According to DFT-LDA, monoclinic gallium scandium indium nitride GaSc6InN8 in C2/m has a formation energy per atom of -1.81 eV/atom.

According to SevenNet-0 (machine-learned potential), LiPtCu in Imma has a formation energy per atom of -0.37 eV/atom.

At the GGA-PBEsol level, orthorhombic intermetallic Nb2RhGa in Pmmm shows a formation energy per atom of -0.42 eV/atom.

At the GGA-PBEsol level, orthorhombic intermetallic Rh2CoPtAl4 in Cmmm shows a formation energy per atom of -0.93 eV/atom.

According to GGA-PBEsol, Sn6S5Se in Amm2 (remark: doubtful: it includes the strain energy of another functional's geometry) has a formation energy per atom of -0.48 eV/atom.

According to GGA-PBEsol, cubic sodium molybdenum carbide NaMoC3 in Pm-3m (remark: doubtful: it includes the strain energy of another functional's geometry) has a formation energy per atom of 1.51 eV/atom.

According to MACE-MPA-0 (machine-learned potential), AlInN2 in R3m has a formation energy per atom of -0.60 eV/atom.

At the GGA-PBEsol level, Fe2PtCo9 in P4/mmm (remark: doubtful: it includes the strain energy of another functional's geometry) shows a formation energy per atom of 0.03 eV/atom.

According to PET-OMAD-S+D3(BJ) (machine-learned potential), MgSiN2 in R3m has a formation energy per atom of -1.05 eV/atom.

At the MACE-MPA-0 (machine-learned potential) level, hexagonal vanadium tantalum carbide VTaC2 in P-6 shows a formation energy per atom of -0.08 eV/atom.

Experimentally, TiO2 (P42/mnm) has a formation enthalpy of -945 kJ/mol, or -3.26 eV/atom (rutile, 298.15 K). According to DFT-LDA, rutile TiO2 in P42/mnm (remark: doubtful: it includes the strain energy of another functional's geometry) has a formation energy per atom of -3.37 eV/atom.

At the SevenNet-l3i5 (machine-learned potential) level, trigonal Al3B5N8 in P3m1 (remark: doubtful: it includes the strain energy of another functional's geometry) shows a formation energy per atom of -0.59 eV/atom.